Simulation summary

## Co2CuAg4Al [P4mm]
EAM (force field) results
bulk modulus: 130 GPa

## Y2SiGeO7 [P43, tetragonal]
DFT-PBEsol results
bulk modulus: 147 GPa

## Pt2NiAg [P4/mmm, tetragonal]
MACE-MPA-0 (machine-learned potential) results
bulk modulus: 168 GPa

## CoPt3Cu5 [Fmm2, orthorhombic]
EAM (force field) results
bulk modulus: 170 GPa

## Ba3SrO3 [R3m, rhombohedral]
MACE-MPA-0 (machine-learned potential) results
bulk modulus: 25 GPa

## MnFe3Zn2Al2 [Fmmm, orthorhombic]
DFT-PBEsol results
bulk modulus: 151 GPa

## Sr3In2Sn2 [Immm, orthorhombic]
DFT-PBEsol results
bulk modulus: 36 GPa

## Al3BAs4 [Cm, monoclinic]
GFN1-xTB (tight binding) results
bulk modulus: 80 GPa

## Cs2LiCrBr6 [P-3m1, trigonal]
SevenNet-0 (machine-learned potential) results
bulk modulus: 11 GPa

## La3AgAu [Cmcm, orthorhombic]
MACE-MPA-0 (machine-learned potential) results
bulk modulus: 42 GPa

## RhCo5Ni2 [Pmmn, orthorhombic]
DFT-PBEsol results
bulk modulus: 242 GPa

## TiCoNiGa [F-43m, cubic]
DFT-PBEsol results
bulk modulus: 195 GPa

## Ni2MnFe [C2, monoclinic]
MEAM (force field) results
bulk modulus: 167 GPa

## Zr2Sn [I4/mmm]
DFT-PBEsol results
bulk modulus: 111 GPa

## CeS2 (cerium disulfide) [Fm-3m, cubic]
DFT-PBEsol results
bulk modulus: 85 GPa

## Ta2TiNb12 [I4/m, tetragonal]
DFT-PBEsol results
bulk modulus: 182 GPa